DFT results

[r2SCAN+rVV10] BaScAgS2Se (Cmcm), Co(Ag) defect, 1 in 6: total magnetic moment per cell = 2 μB, largest single-site spin moment (m_max) = 1.852 μB